Calculated properties

Crystal & Case & Theory & Remark & Initial-state contribution to the Ga 1s binding energy shift from the average over Ga atoms in the defect-free film [eV] & Ga 1s binding energy shift without final-state effects, relative to the same atom in the absence of the defect [eV] \\
\hline
amorphous Ga-Zn-O with Ga:Zn = 5:1 & Ga atom (neighbours O at 1.88, 1.90, 1.94 and 1.97 Å; H at 1.74 Å; nearest metal Ga at 2.93 Å; 1.74 Å from the defect) at an O vacancy holding two H (charge 0; as two H on metals; the missing O was bonded to 3 Ga; nearest metals Ga at 1.7 Å, Ga at 1.9 Å, Ga at 2.1 Å, Zn at 2.9 Å and Ga at 3.0 Å) & r²SCAN & not checked against measurements; a learned potential made the glass; with the core hole its sign may differ & 0.19 & 0.20 \\
amorphous Ga-Zn-O with Ga:Zn = 2:1 & Ga atom (with a share of the trapped electrons; neighbours O at 1.85, 1.90 and 1.94 Å; H at 1.94 Å; nearest metal Ga at 2.45 Å; 1.68 Å from the defect) at an O vacancy holding one H (charge -1; as H on metal; the missing O was bonded to 3 Ga; nearest metals Ga at 1.7 Å, Ga at 1.8 Å, Ga at 2.2 Å, Zn at 2.9 Å and Ga at 3.1 Å) & r²SCAN & not checked against measurements; a learned potential made the glass; metals trap two of the electrons; without the cell's charged background, about 0.2 eV higher per unit of positive charge; with the core hole its sign may differ & 0.09 & -0.07 \\
amorphous In-Ga-O with In:Ga = 1:5 & Ga atom (bonded to 5 O; 2.52 Å from the defect) at interstitial H (charge +1; as a hydroxyl; nearest metals Ga at 2.3 Å, Ga at 2.5 Å, In at 2.5 Å, Ga at 2.6 Å and Ga at 3.0 Å) & r²SCAN & not checked against measurements; a learned potential made the glass; without the cell's charged background, about 0.2 eV higher per unit of positive charge; with the core hole its sign may differ & -0.01 & 0.05 \\